{"formula": "[Co(C3H6NO3)(H2O)4]⁺ in aqueous solution", "case": "octahedral, quartet, ligand bound by 1 amine N and 1 carboxyl O, protonated at alcohol O; ligand, in any protonation state: L-serinate", "xc": "ωB97M-V/SMD//B3LYP-D4 with no outer waters", "Wiberg bond order from Co to the ligand's carboxyl O": 0.20, "Wiberg bond order from Co to the ligand's amine N": 0.21, "lowest Wiberg bond order from Co to water": 0.14, "highest Wiberg bond order from Co to water": 0.16}
{"formula": "the reaction ScCp2Cl* + Al* → ScCp2* + AlCl* on Al/Sc-terminated Al3Sc(111)", "xc": "harmonic transition-state theory on optB88-vdW//rev-vdW-DF2", "remark": "the same calculation in rev-vdW-DF2 missed its lab check on barriers", "log10 of the forward rate constant in s⁻¹ (200 °C, per site at unit coverages)": 8.1, "log10 of the forward rate constant in s⁻¹ (300 °C, per site at unit coverages)": 8.9, "log10 of the forward rate constant in s⁻¹ (400 °C, per site at unit coverages)": 9.5, "log10 of the backward rate constant in s⁻¹ (300 °C, per site at unit coverages)": 10.2}
{"formula": "amorphous oxide of In and Ga in the atomic ratio 1:1", "case": "O atom (bonded to 2 In and 1 Ga; 3.11 Å from the defect) at an O vacancy holding one H (charge +1; as H on metal; the missing O was bonded to 4 In; nearest metals In at 2.2 Å, In at 2.3 Å, In at 2.4 Å, In at 2.5 Å and In at 3.7 Å)", "xc": "HSE06 on r²SCAN geometries", "remark": "such values missed their lab check; a learned potential made the glass", "quadrupole coupling C_Q of ¹⁷O [MHz]": 6.27}
{"formula": "Ir (iridium)", "sg": "#225", "case": "C interstitial at the (111) coherent twin boundary", "xc": "PBEsol on r²SCAN geometries", "remark": "not checked against measurements", "segregation energy (on the lowest site in the fault, negative if bound) [eV]": 0.140, "segregation energy (on the lowest site near the fault, negative if bound) [eV]": 0.037}
{"formula": "[Au(H2O)2]⁺ in aqueous solution", "case": "linearly coordinated, singlet spin state", "xc": "ωB97M-V/SMD//B3LYP-D4 with no outer waters", "Wiberg bond order from Au to water": 0.32}
{"formula": "a shorted capacitor of tetragonal (P4mm) BaTiO3 (001) between RuO2-ended SrRuO3(001) electrodes", "case": "25 cation planes thick, ending in BaO, cubic perovskite SrRuO3 strained to fit the film, abrupt single-domain model", "xc": "TASK on r²SCAN+rVV10 geometries", "remark": "not checked against measurements; sensitive to spin; a band edge is near the Fermi level in r2SCAN+rVV10, so carriers may spill into the film", "out-of-plane electric field in the film (negative if it opposes the polarization) [MV/cm]": -2.1}
{"formula": "SiO2(101) surface (α-cristobalite) bearing 4.9 OH/nm² as single silanols", "case": "reaction O-WF5* + H2O → O-WF4(OH)* + HF (co-reactant's ligand exchange; following O-H* + WF6 → O-WF5* + HF; the grafted W is bonded to one O of the surface), 1.63 nm² simulation cell", "xc": "HSE06-D3(BJ)//r²SCAN+rVV10", "remark": "not checked against measurements", "adsorption energy before reaction (negative if bound) [eV]": -0.73, "reaction energy (from the separated reactants to the separated products) [eV]": 0.02, "reaction energy (from the separated reactants to the separated products, at the best site found) [eV]": -0.10, "reaction energy (from the separated reactants to the adsorbed products, before desorption) [eV]": 0.20, "desorption energy of the gaseous product [eV]": -0.18}
{"formula": "H2S adsorbed on tetragonal SrTiO3(001) with a hydroxylated SrO termination carrying 3.3 OH shared between two Sr atoms and 3.3 lattice OH per square nanometre", "case": "coverage 0.83 per nm², reacted: split into SH (on Sr) and H (on O), 1 S-H bond opened", "xc": "HSE06-D3//r²SCAN+rVV10", "remark": "not checked against measurements; the real surface's reconstruction is left out; the surface is metastable, as it has a lower form; other products may be lower", "reactive adsorption energy from the gas (negative if exothermic) [eV]": -1.48}
{"formula": "otherwise hydrogen-covered silicon (001)-(2×1) surface", "case": "reaction SiH2Cl2(g) → SiHCl2* + H* (dissociative adsorption) at neighbouring atoms of two dimers in one row (bare Si and bare Si), 2.36 nm² simulation cell", "xc": "transition-state theory on r²SCAN+rVV10", "remark": "this method missed its lab check on barriers; a barrierless path may exist", "log10 of the rate constant of crossing the barrier in s⁻¹ (from the adsorbed state, 800 °C)": 12.1, "log10 of the rate constant of crossing the barrier in s⁻¹ (from the adsorbed state, 1000 °C)": 12.2}
{"formula": "ionization equilibrium [Ag(C2H3N3)(H2O)2]⁺ ⇌ H⁺ + [Ag(C2H2N3)(H2O)] + H2O in aqueous media", "case": "ligand, in any protonation state: 1,2,4-triazole", "xc": "LC-ωPBE-D3(BJ)/SMD//B3LYP-D4 with no outer waters and a literature proton hydration energy", "remark": "the same calculation in ωB97M-V/SMD missed its lab check; the method's mean absolute error on like measurements is 4.1 log units", "pKa at 25 °C": 9.7}
{"formula": "5-layer WS2 slab with the stacking sequence AbA-BcB-CaC-AbA-BcB", "case": "bottom-up stacking notation, uppercase anions", "xc": "HSE06-D3(BJ) on r²SCAN+rVV10 geometries", "remark": "not checked against measurements", "electrostatic potential step (vacuum above minus below) [mV]": -195.3, "out-of-plane 2D polarization (positive upward) [pC/m]": -1.729}
{"formula": "N on O's site in amorphous InGaZnO4", "case": "at an O site originally bonded to Ga at 1.85 Å, Zn at 2.05 Å, In at 2.16 Å, In at 2.55 Å, Fermi level at the conduction band minimum, against ½N2 and ½O2", "xc": "HISS", "remark": "a learned potential made the glass; not checked against measurements, and a related check on crystals missed; a single hole may be bound too weakly; one site in one model", "formation energy (charge 0) [eV]": 4.71}
{"formula": "BH2N(C(CH3)(NCH3))(CH3)(ad) on the ruthenium (0001) crystal face", "xc": "rev-vdW-DF2", "remark": "this method missed its lab check on binding energies", "harmonic free energy of adsorption at 10 Pa (200 °C) [eV]": -1.89, "harmonic free energy of adsorption at 10 Pa (300 °C) [eV]": -1.55, "harmonic free energy of adsorption at 10 Pa (400 °C) [eV]": -1.22}
{"formula": "Cu(CH3NC(CH3)NCH2)* on Cu(111)", "xc": "optB88-vdW//rev-vdW-DF2", "remark": "the same calculation in rev-vdW-DF2 missed its lab check", "formation energy (against Cu(s), CH4(g), NH3(g) and H2(g)) [eV]": 5.17}
{"formula": "short-circuited metal-insulator-metal stack (metal: Al(111), insulator: wurtzite Al0.67Sc0.33N(0001))", "case": "8 cation planes thick, ordered alloy with zigzag chains of the rarer cation, fcc Al strained to fit the film, abrupt single-domain model, with 1/3 F added for each outermost cation at its top interface, polarized toward the top interface, planes counted from the interface that the polarization points away from", "xc": "r²SCAN+rVV10", "remark": "not checked against measurements; an electrode reconstructed", "out-of-plane polar cation-anion offset in cation plane 1 [Å]": 0.48, "out-of-plane polar cation-anion offset in cation plane 2 [Å]": 0.50, "out-of-plane polar cation-anion offset in cation plane 3 [Å]": 0.50, "out-of-plane polar cation-anion offset in cation plane 4 [Å]": 0.50, "out-of-plane polar cation-anion offset in cation plane 5 [Å]": 0.50, "out-of-plane polar cation-anion offset in cation plane 6 [Å]": 0.48}
{"formula": "Pb2Bi2Te5", "sg": "#164", "case": "r2SCAN-optimized geometry", "xc": "PBEsol + Boltzmann transport with a constant mean free path", "remark": "the same calculation in r2SCAN missed its lab check; without dispersion, so weakly bound layers or chains may lie too far apart; its Fermi surface is small, so slight doping could change this greatly; it has a gap, or nearly one, in some functional, so may be no metal; so anisotropic that a polycrystal's value can lie far from the mean", "ordinary weak-field Hall coefficient at 295 K (negative if electron-like) (field along a) [×10⁻¹⁰ m³/C]": -36.2, "ordinary weak-field Hall coefficient at 295 K (negative if electron-like) (field along c) [×10⁻¹⁰ m³/C]": 236, "ordinary weak-field Hall coefficient at 295 K (negative if electron-like) (averaged over directions) [×10⁻¹⁰ m³/C]": 54.5}
{"formula": "amorphous In-Zn oxide (In:Zn = 1:3)", "case": "O atom (bonded to 2 In and 3 Zn at 2.06 to 2.23 Å), defect-free, quenched sample 2", "xc": "LAK on r²SCAN geometries", "remark": "such values missed their lab check; a learned potential made the glass", "quadrupole coupling C_Q of ¹⁷O [MHz]": -1.49}
{"formula": "gaseous Rh(hfac)", "case": "name: (hexafluoroacetylacetonato)rhodium", "xc": "r²SCAN-D4//ωB97X-D3(BJ)", "remark": "not checked against measurements", "anion vertical detachment energy [eV]": 2.07}
{"formula": "cleavage of the Y–O bond by aqueous F⁻ in the YF2(H2O)-OY(OH)2(H2O) cluster model of Y2O3", "case": "3 additional explicit water molecules, 1 M etchant, alternative to the lowest pathway found, incoming group binds to the metal first", "xc": "LC-ωPBE-D3(BJ)/SMD//B3LYP-D4", "remark": "this method missed its lab check; the metal has fewer neighbors than in many solids, so may react far more easily than its film; the metal may hold too few waters; ωB97M-V's barriers on metals are below measured ones; forms with a further bridge, which can be much lower, were left out", "Gibbs energy barrier at 25 °C (largest rise from the reactants or any minimum reached first) [kJ/mol]": 45.6}
{"formula": "(3 NH2 + 1 NH3) per 4 top Al atoms on AlN(0001)", "case": "reaction Mo(PhEt)2 → Mo(PhEt)* + PhEt (Mo(PhEt)2 = bis(ethylbenzene)molybdenum), 1.00 nm² periodic slab model", "xc": "rev-vdW-DF2//r²SCAN+rVV10", "remark": "r2SCAN+rVV10 missed its lab check on barriers; a lower path may exist; a structure isn't fully relaxed; from a constrained structure, not a true saddle; the polar slab has an unscreened field", "transition-state energy (relative to the separated reactants) [eV]": 0.65}
{"formula": "monoclinic ZrO2, space group P21/c, doped with lanthanum (6.25% of cation sites) and containing 1.56% compensating oxygen vacancies", "case": "in-plane lattice fixed to the polar phase's (111) plane at +2% biaxial strain, most stable orientation of this phase, one Zr30La2O63 special quasirandom structure", "xc": "DFT (PBEsol)", "remark": "not checked against measurements", "mean static permittivity (at fixed strain)": 22.9, "static permittivity normal to the film (at fixed strain, with its long axis at about 55° to the film's normal, its twofold axis at about 55° to the film's normal and the normal within its obtuse angle)": 23.3, "mean optical permittivity": 5.43, "lowest principal static permittivity (at fixed strain)": 19.5, "middle principal static permittivity (at fixed strain)": 23.9, "highest principal static permittivity (at fixed strain)": 25.3}
{"formula": "amorphous HfO2 surface with an OH density of 6.7 nm⁻²", "case": "reaction O-H* + SiH4 → O-SiH3* + H2, 1.19 nm² supercell, gas pressure 10 Pa", "xc": "transition-state theory on HSE06-D3(BJ)//r²SCAN+rVV10", "remark": "not checked against measurements; one patch of a glass that a learned potential made", "Arrhenius activation energy of desorption of the gaseous product (250 °C) [eV]": 0.02, "log10 of the rate constant of desorption of the gaseous product in s⁻¹ (250 °C)": 12.5}
{"formula": "gas-phase dissociative electron attachment e⁻ + W(OMe) → W⁻ + OCH3", "xc": "ωB97M-V//ωB97X-D3(BJ)", "remark": "not checked against measurements; includes a large, rough spin-orbit shift; a ground state's spin is unsure", "thermochemical threshold energy at 0 K [eV]": 3.06}
{"formula": "reaction Al(CH3CH(CH2)CH3)3* → Al(CH3CH(CH2)CH3)2* + CH3CH(CH2)CH3* on Al/Ni-terminated NiAl(110) precovered with 12.2 Al per nm²", "case": "periodic surface cell of 1.64 square nanometres", "xc": "optB88-vdW//rev-vdW-DF2", "remark": "the same calculation in rev-vdW-DF2 missed its lab check on clean surfaces' barriers", "activation barrier from the adsorbed reactant [eV]": 0.03, "energy of the transition state relative to the gas-phase reactant [eV]": -1.25, "energy of the transition state less that on the clean surface, both relative to the gas [eV]": -0.02}
{"formula": "V_O near the a-Al2O3/a-InGa3Zn2O8 interface", "case": "0.7 Å into the amorphous Al2O3 from interface 1, total charge 0, reaction: the O vacancy + H2 → 2 H on its cations", "xc": "RPBE + transition-state theory with a kT/h prefactor", "remark": "one path at one site in one model; the reactants have a lower arrangement; not checked against measurements", "log10 of the zero-point-corrected forward rate per second (at 125 °C)": 8.9, "log10 of the zero-point-corrected forward rate per second (at 400 °C)": 10.8}
{"formula": "diamond-cubic germanium", "sg": "#227", "case": "zinc interstitial, charge state q = 0", "xc": "DFT (r2SCAN)", "remark": "sensitive to a small gap between the defect's levels", "stretching force constant between Zn and Ge (the 4 nearest Ge) [eV/Å²]": 3.3, "stretching force constant between Zn and Ge (the 5th to 10th nearest Ge) [eV/Å²]": 1.3}
{"formula": "CO⁺ + PtBr + 2e⁻ fragmentation channel of gas-phase PtBr(CO) under electron impact", "xc": "ωB97M-V//ωB97X-D3(BJ)", "remark": "not checked against measurements", "thermochemical threshold energy at 0 K [eV]": 16.59}
{"formula": "O⁺ fragment ion production via e⁻ + Ta(O)H2 → TaH2 + O⁺ + 2e⁻ in the gas phase", "xc": "PBE0-D3(BJ)//ωB97X-D3(BJ)", "remark": "not checked against measurements; a ground state's spin is unsure", "thermochemical threshold energy at 0 K [eV]": 22.12}
{"formula": "gas-phase atomization of AsCl to As + Cl", "xc": "r²SCAN-D4//ωB97X-D3(BJ)", "remark": "not checked against measurements", "bond dissociation energy at 0 K [eV]": 3.29}
{"formula": "shorted capacitor of wurtzite Al0.67Sc0.33N (0001) on Ti-ended TiN(111) and under Al(111)", "case": "8 cation planes thick, ordered alloy with zigzag chains of the rarer cation, rock-salt TiN and fcc Al strained to fit the film, abrupt single-domain model, polarized toward the top interface", "xc": "HSE06 band edges on the r²SCAN+rVV10 line-up", "remark": "this method missed its lab check; the bottom electrode is strained by up to 5.6%", "electron barrier (interface that the polarization points away from) [eV]": 0.96, "electron barrier (interface that the polarization points toward) [eV]": 1.44, "hole barrier (interface that the polarization points away from) [eV]": 3.27, "hole barrier (interface that the polarization points toward) [eV]": 2.79}
{"formula": "wurtzite GaN with 4.17% Lu on the cation sublattice", "case": "fully relaxed, single Ga46Lu2N48 SQS, single domain", "xc": "hybrid DFT (HSE06)", "remark": "not checked against measurements", "elastic constant C11 [GPa]": 349, "elastic constant C12 [GPa]": 132, "elastic constant C13 [GPa]": 102, "elastic constant C33 [GPa]": 371, "elastic constant C44 [GPa]": 95}
{"formula": "cassiterite (tin(IV) oxide)", "case": "vacant oxygen site, ground-state structure at each charge state q", "xc": "hybrid DFT (HSE06)", "remark": "the supercell may bias an open shell's anisotropy; not checked against measurements", "transition level above the valence band top at a hydrostatic volume change of -1.5% (+2/+1) [eV]": 2.427, "transition level above the valence band top at a hydrostatic volume change of +1.5% (+2/+1) [eV]": 2.415, "transition level above the valence band top at +2% biaxial strain in the (001) plane (+2/+1) [eV]": 2.340, "transition level above the valence band top at -1% strain under uniaxial stress along [100] (+2/+1) [eV]": 2.436, "transition level above the valence band top at +1% strain under uniaxial stress along [100] (+2/+1) [eV]": 2.416}